Computed values

Within rev-vdW-DF2, PbSnSe₂Te (#160) is found to have an enthalpy of formation of -0.28 eV/atom. Within r2SCAN meta-GGA, CoPdNi (#156) (remark: doubtful: it includes the strain energy of another functional's geometry) is found to have an enthalpy of formation of 0.08 eV/atom.